Computed values

compound  system  method  remark  result
reaction RhCp(CO)2* + O* → Rh(CO)2* + cyclo[CH(O)CHCHCHCH]* on Rh(211) precovered with 7.9 O per nm²  simulation cell of 1.78 nm² in the surface plane  harmonic transition-state theory on r²SCAN+rVV10//rev-vdW-DF2  the same calculation in rev-vdW-DF2 missed its lab check on clean surfaces' barriers; the layer rearranges into a higher form than its reference, and a lower one may exist; an adsorbate's ring lies on the surface, and has nearly left its metal; the slab's lower magnetic state isn't used; may be too fast, as any rise to the separated fragments isn't counted  200 °C forward rate constant per site at unit coverages, log10(k/s⁻¹) -3.3; 300 °C forward rate constant per site at unit coverages, log10(k/s⁻¹) -0.4; 400 °C forward rate constant per site at unit coverages, log10(k/s⁻¹) 1.6
the reaction Mo(acac)3* → Mo(CH3C(O)CC(CH3)O)(acac)2* + H* on Mo(110) precovered with 24.0 B per nm²  1.75 nm² cell, acac: acetylacetonate  harmonic transition-state theory on RPBE//rev-vdW-DF2  the search may have missed a lower arrangement of the layer; may be too fast, as any rise to the separated fragments isn't counted; the reactant is unbound in this method, so this means little  log10(k_1/s⁻¹), forward step, T = 200 °C 4.7; log10(k_1/s⁻¹), forward step, T = 300 °C 6.2; log10(k_1/s⁻¹), forward step, T = 400 °C 7.2
IrCl3* → IrCl2* + Cl* on Ir(111) precovered with 4.8 C2H5/nm²  simulation cell of 1.03 nm² in the surface plane  harmonic transition-state theory on optB88-vdW//rev-vdW-DF2  the same calculation in rev-vdW-DF2 missed its lab check on clean surfaces' barriers; the layer rearranges into a higher form than its reference, and a lower one may exist; may be too fast, as any rise to the separated fragments isn't counted  log10(k_1/s⁻¹), forward step, T = 200 °C 9.4; log10(k_1/s⁻¹), forward step, T = 300 °C 10.0; log10(k_1/s⁻¹), forward step, T = 400 °C 10.4; log10 of the reactive sticking coefficient at 300 °C, neglecting site blocking by the layer 0.0
reaction NiCp(NO)* → Ni(NO)* + (Cp)* on Al-terminated NiAl(100)  -  harmonic transition-state theory on optB88-vdW//rev-vdW-DF2  the same calculation in rev-vdW-DF2 missed its lab check on barriers; an adsorbate's ring lies on the surface, and has nearly left its metal; it probably has a faster way to split; no saddle, and the path may rise further  log10(k_1/s⁻¹), forward step, T = 200 °C 10.6; log10(k_1/s⁻¹), forward step, T = 300 °C 11.0; log10(k_1/s⁻¹), forward step, T = 400 °C 11.3